DFT results

crystal, symmetry, theory, remark, enthalpy of formation [eV/atom]
Sr2WTiO6, C2/m, r2SCAN meta-GGA, -, -3.0
NbRh3, P6_3/mmc, rSCAN, doubtful: it includes the strain energy of another functional's geometry, -0.5
Sc4Ga3Ge, Pmm2, MACE-MPA-0 (machine-learned potential), -, -0.7
TlIF6, R-3m, HSE06 hybrid DFT, doubtful: it includes the strain energy of another functional's geometry, -1.6
Ge2Ga2Se5, P-3m1, TM, doubtful: it includes the strain energy of another functional's geometry, -0.3
Mg3In2Si3, Immm, SG4, -, 0.0
Au2AgCo2Zn2, C2/m, HSE06 hybrid DFT, doubtful: it relaxed to a cell whose proportions differ from the given one's by over 8%, -0.1
C18H12N2S2, C2, DFT-LDA, doubtful: it includes the strain energy of another functional's geometry, 0.0